Task: estimate the DFT-r2SCAN result for Ca$_{2}$BiO$_{2}$(AsO$_{4}$) [Cmc2$_{1}$].
Answer: elastic constant (C11) 137 GPa, elastic constant (C12) 28.8 GPa, elastic constant (C13) 54.1 GPa, elastic constant (C22) 88.9 GPa, elastic constant (C23) 53.4 GPa and elastic constant (C33) 185 GPa

Q: What does DFT-r2SCAN give for Sr$_{2}$Al$_{2}$SiO$_{7}$ [P2$_{1}$]?
A: The elastic constant (C46) is 0.7 GPa.

Task: estimate the r2SCAN+U and HSE06 result for MgMnGaO$_{4}$ [P4$_{1}$22].
Answer: elastic constant (C11) 350 GPa, elastic constant (C12) 91.2 GPa, elastic constant (C13) 127 GPa, elastic constant (C33) 240 GPa, elastic constant (C44) 100 GPa and elastic constant (C66) 60.1 GPa

Q: What does DFT-r2SCAN give for KSbB$_{2}$O$_{6}$ [Cc]?
A: The elastic constant (C11) is 73.1 GPa, the elastic constant (C12) is 35.3 GPa, the elastic constant (C13) is 76.7 GPa, the elastic constant (C22) is 173 GPa, the elastic constant (C23) is 20.6 GPa and the elastic constant (C33) is 117 GPa.

Task: estimate the DFT-r2SCAN result for CaY$_{2}$SnO$_{6}$ [R3].
Answer: elastic constant (C11) 253 GPa, elastic constant (C12) 126 GPa, elastic constant (C13) 87.7 GPa, elastic constant (C33) 173 GPa, elastic constant (C44) 66.0 GPa and elastic constant (C14) 5.2 GPa

Q: What does r2SCAN and PBEsol+U give for Zn$_{2}$Fe$_{2}$OTe$_{3}$ [P$\bar{4}$m2]?
A: The elastic constant (C11) is 88.6 GPa, the elastic constant (C12) is 36.1 GPa, the elastic constant (C13) is 50.3 GPa, the elastic constant (C33) is 85.4 GPa, the elastic constant (C44) is 23.3 GPa and the elastic constant (C66) is 15.8 GPa.

Q: What does r2SCAN+rVV10 and r2SCAN give for SiP2S6 [R3]?
A: The elastic constant (C15) is 2.0 GPa.

Q: What does DFT-r2SCAN give for lanthanum dititanate (La$_{2}$Ti$_{2}$O$_{7}$) [Cmc2$_{1}$]?
A: The elastic constant (C11) is 324 GPa, the elastic constant (C12) is 95.9 GPa, the elastic constant (C13) is 155 GPa, the elastic constant (C22) is 218 GPa, the elastic constant (C23) is 60.8 GPa and the elastic constant (C33) is 192 GPa.

Q: What does r2SCAN+rVV10 and r2SCAN give for NaBaBi [P$\bar{6}$2m]?
A: The elastic constant (C11) is 45.4 GPa, the elastic constant (C12) is 13.4 GPa, the elastic constant (C13) is 17.4 GPa, the elastic constant (C33) is 57.0 GPa and the elastic constant (C44) is 23.8 GPa.

Task: estimate the r2SCAN+rVV10 and r2SCAN result for BaAg$_{2}$GeSe$_{2}$S$_{2}$ [C2].
Answer: elastic constant (C46) -0.8 GPa

Q: What does DFT-r2SCAN give for Ag$_{5}$AuF$_{8}$ [I$\bar{4}$]?
A: The elastic constant (C11) is 62.7 GPa, the elastic constant (C12) is 45.8 GPa, the elastic constant (C13) is 37.8 GPa, the elastic constant (C33) is 67.2 GPa, the elastic constant (C44) is 7.6 GPa and the elastic constant (C66) is 13.6 GPa.

Task: estimate the r2SCAN+rVV10 and r2SCAN result for AgGaSnS$_{4}$ [I$\bar{4}$].
Answer: elastic constant (C16) -0.2 GPa